Computed values

Q: What does DFT (r2SCAN) give for a complex of Pt on a lattice site and a H interstitial defect (Pt(Si)–H(i)) in diamond cubic Si (charge +1, Cs symmetry, local vibrational mode: the 2nd highest of 2, mainly a stretch of Si-H) (remark: the structure may be metastable in r2SCAN; may depend on the cell's size and k-points)?
A: The change in harmonic wavenumber upon deuteration at the defect's H site is -247.3 cm^-1, the harmonic isotopic frequency ratio ω_H/ω_D (D substituted for the H atom of the defect) is 1.373 and the ²⁸Si→³⁰Si isotope shift of the harmonic frequency for one Si atom 1.77 Å from the defect's H is -1.2 cm^-1.

Q: What does DFT (r2SCAN) give for Lu on Hf's site next to Si on Hf's site in monoclinic HfO2 in P21/c (charge -1, C1 symmetry, local vibrational mode: the highest of 2, mainly a stretch of O-Si) (remark: its lab check passed, but had no case like this)?
A: The Δω_harm (²⁸Si→³⁰Si at defect Si) is -5.6 cm^-1 and the Δω_harm (¹⁶O → ¹⁸O at an O site 1.63 Å from the defect Si) is -40.3 cm^-1.

Task: estimate the DFT (r2SCAN) result for Al on Si's site next to interstitial C in 4H-SiC in P63mc (4H polytype, charge 0, Cs symmetry, local vibrational mode: the highest of 2, mainly a stretch of C-C).
Answer: harmonic isotopic shift Δν relative to ¹²C on ¹³C labeling of the defect's C atom -34.8 cm^-1 and harmonic frequency shift on substituting ¹³C for ¹²C at a neighbouring site 1.29 Å from the defect C atom -34.6 cm^-1

Task: estimate the DFT (r2SCAN) result for C on O's site next to interstitial H in alpha-Al2O3 in R-3c (charge +3, C1 symmetry, local vibrational mode: the highest of 4, mainly a stretch of C-H).
Answer: change in harmonic wavenumber upon deuteration at the defect's H site -889.6 cm^-1, harmonic isotopic frequency ratio ω_H/ω_D (D substituted for the H atom of the defect) 1.367 and harmonic isotopic shift Δν relative to ¹²C on ¹³C labeling of the defect's C atom -8.5 cm^-1

Task: estimate the DFT (r2SCAN) result for a complex of a substitutional Mg impurity at the Si site and antisite Si on the N sublattice (Mg(Si)–Si(N)) in β-Si3N4 (charge 0, Cs symmetry, local vibrational mode: the only one, mostly of atoms other than the defect's Si, in a phonon gap) (remark: its lab check passed, but had no case like this).
Answer: change in harmonic vibrational frequency upon ¹⁵N labeling of one ¹⁴N located 1.87 Å from the Si of the defect -8.4 cm^-1

Task: estimate the DFT (r2SCAN) result for Sr on Hf's site next to interstitial H in HfZrO4 in Pc (polar orthorhombic phase, Hf and Zr in alternate (001) planes, charge -1, C1 symmetry, local vibrational mode: the highest of 2, mainly a stretch of O-H).
Answer: change in harmonic wavenumber upon deuteration at the defect's H site -986.7 cm^-1, harmonic isotopic frequency ratio ω_H/ω_D (D substituted for the H atom of the defect) 1.376 and Δω_harm (¹⁶O → ¹⁸O at an O site 0.97 Å from the defect H) -11.2 cm^-1